Computed values

Within PBEsol, Pt3In7 in Im-3m (remark: doubtful) is found to have a DOS near E_F (about ±0.4 eV) of 0.286 states/eV per atom.
Within PBEsol, a Ga_{Ge} center in Ta2W3Ge2Si8 in Fmm2 (25% Ga-doped) is found to have a DOS near E_F (about ±0.4 eV) of 0.261 states/eV per atom.
An atomically thin sheet of MoReSe3S was studied in PBE, where its DOS near E_F (about ±0.4 eV) equals 0.413 states/eV per atom and its mixing energy relative to isostructural MoReS4 and MoReSe4 sheets equals 7.198 meV per atom.
Within r2SCAN+SOC, ordered WGe0.75Si1.25 in Cm is found to have a DOS near E_F (about ±0.4 eV) of 0.141 states/eV per atom.
Ti2WNbSi4 in Pmm2 was studied in r²SCAN, where its DOS near E_F (about ±0.4 eV) equals 0.459 states/eV per atom.
PdNiSi2 in P2_1/m was studied in PBEsol, where its DOS near E_F (about ±0.4 eV) equals 0.322 states/eV per atom.
Bi substituting for Se (site 1 of 2) in Pt2SSe2Te in Pm (12.5% Bi) was studied in r2SCAN+rVV10, where its DOS near E_F (about ±0.4 eV) equals 0.237 states/eV per atom.
Within PBEsol, Ti2BiAlO6 in R3 is found to have a DOS near E_F (about ±0.4 eV) of 0.454 states/eV per atom, a spin polarization around the Fermi energy of 41.44 % and a maximum spin magnetic moment on a single atom of 0.472 μ_B.
A Li_{Ni} center (site 4 of 4) in MnFe2Ni9 in P4/mmm (5.56% Li-doped) was studied in vdW-DF-C09, where its DOS near E_F (about ±0.4 eV) equals 0.834 states/eV per atom, its spin polarization around the Fermi energy equals -28.17 %, its net μ_spin per cell equals 27.59 μ_B and its maximum spin magnetic moment on a single atom equals 3.189 μ_B.
An In_{Nb} center (site 1 of 4) in NbSSe in P3m1 (25% In-doped) was studied in PBE+D3(BJ) (remark: doubtful: the average over energy may be far from the value at the Fermi level itself, and can even change the other way), where its DOS near E_F (about ±0.4 eV) equals 0.670 states/eV per atom.
Within SCAN, Nb2WMo2 in Fmm2 is found to have a DOS near E_F (about ±0.4 eV) of 0.597 states/eV per atom.
Within PBE, NbMoCN in P3m1 is found to have a DOS near E_F (about ±0.4 eV) of 0.391 states/eV per atom.
Within LDA, a sheet of FeNiI2Br2 is found to have a DOS near E_F (about ±0.4 eV) of 0.952 states/eV per atom, a spin polarization around the Fermi energy of -48.97 % and a maximum spin magnetic moment on a single atom of 3.361 μ_B.
Within LDA, cubic ReO3 in Pm-3m (remark: doubtful) is found to have a DOS near E_F (about ±0.4 eV) of 0.248 states/eV per atom.
Within PBEsol, a Ge_{Si}^0 center (site 1 of 5) in W3MoGeSi7 in Pmm2 (24-atom simulation cell) is found to have a DOS near E_F (about ±0.4 eV) of 0.152 states/eV per atom.
Within PBE+D3(BJ), Pt2S3Te in P3m1 is found to have a DOS near E_F (about ±0.4 eV) of 0.252 states/eV per atom.
Within PBE, Bi substituting for As in SrCuNiAs2 in I-4m2 (1 in 10) is found to have a DOS near E_F (about ±0.4 eV) of 0.498 states/eV per atom.
Within PBE, Pt10In2AsP in Pmmm is found to have a DOS near E_F (about ±0.4 eV) of 0.219 states/eV per atom.
Ta2NbN3 in P-62c was studied in WC, where its DOS near E_F (about ±0.4 eV) equals 0.114 states/eV per atom.
Within r²SCAN, CoNiSi2 in P2_1 is found to have a DOS near E_F (about ±0.4 eV) of 0.356 states/eV per atom.
Within vdW-DF-cx, a N_{O} center (site 1 of 6) in NbV3O8 in Pmm2 (12.5% N-doped) is found to have a DOS near E_F (about ±0.4 eV) of 0.348 states/eV per atom, a spin polarization around the Fermi energy of 19.38 %, a net μ_spin per cell of 0.761 μ_B and a maximum spin magnetic moment on a single atom of 0.614 μ_B.
Within PBEsol, a N_{B} center in LuNi2B2C in I4/mmm (25% N-doped) (remark: doubtful: the average over energy may be far from the value at the Fermi level itself, and can even change the other way) is found to have a DOS near E_F (about ±0.4 eV) of 0.443 states/eV per atom.
CdSnAs2 in R-3m was studied in r²SCAN, where its DOS near E_F (about ±0.4 eV) equals 0.470 states/eV per atom.
NbMoN2 in Pmm2 was studied in PBE, where its DOS near E_F (about ±0.4 eV) equals 0.406 states/eV per atom, its Hill shear modulus equals 190.5 GPa, its VRH Young's modulus equals 479.2 GPa and its Poisson's ratio (Hill) equals 0.258.